DFT results

rock-salt RbCl; vdW-DF2; longitudinal sound velocity 3.26 km/s; S-wave velocity V$_{S}$ 1.78 km/s; Θ$_{D}$ 168 K [experimental value: longitudinal speed of sound 3.09 km/s (B1, polycrystal), transverse speed of sound 1.643 km/s (rock salt, 295 K, Hill average from single-crystal stiffnesses, ultrasonic pulse), Debye temperature 168.8 K (NaCl structure, from elastic constants, near 0 K)]